Calculations on monoclinic Cu4SiGeTe6 (Cm) with r2SCAN+SOC yield a density of states within about 0.4 eV of the Fermi level of 0.189 states/eV per atom.
Calculations on rhombohedral Sc4AgCu2Zn (R-3m) with LDA yield a density of states within about 0.2 eV of the Fermi level of 0.760 states/eV per atom.
With rev-vdW-DF2, we obtain for hexagonal ZnSiN2 (P-6m2) a volume of 12 Å³/atom.
With PBEsol, we obtain for tetragonal Ti2Ag3 (I4/mmm) a formation energy of 0.1 eV/atom.
Calculations on orthorhombic BeMg3Se2Te2 (Pmm2) with r²SCAN (remark: doubtful) yield a hole mass (harmonic mean over directions) of 0.506 m_e.
With DD-RSH-CAM, we obtain for Na4CdAs2 (R-3m) (-1.2% biaxial strain in the (0001) plane) a calculated smallest direct gap of 1.539 eV.
Calculations on trigonal CuAg2In2 (P-3m1) with MACE-MPA-0 (machine-learned potential) yield a shear modulus (Hill average) of 12.26 GPa, a Young's modulus (Hill average) of 34.51 GPa, an elastic constant C11 of 83.73 GPa, an elastic constant C12 of 57.09 GPa, an elastic constant C13 of 42.17 GPa and an elastic constant C33 of 112.2 GPa.
With r2SCAN+D3(BJ), we obtain for trigonal Sn3S4Te2 (P3m1) a formation energy of -0.4 eV/atom.
With evGW@r2SCAN, we obtain for In3B2As4Sb (Cm) a calculated band gap of 0.5 eV.
With r2SCAN0, we obtain for andalusite (Al2SiO5) ([100]–[001] shear strain: +5.4%) a calculated band gap of 7.9 eV. In the lab, unstrained Al2SiO5 (andalusite, Pnnm) shows a band gap of 9.2 eV (300 K, normal-incidence specular reflectance).
With PBEsol, we obtain for orthorhombic Au2CdSiS2Se2 (Fmm2) a lowest optical phonon at the zone centre (negative if imaginary) of -35.59 cm⁻¹.
Calculations on C8H7ClO2Ru (P-1) (at 4 GPa) with LDA yield a calculated smallest direct gap of 2.534 eV.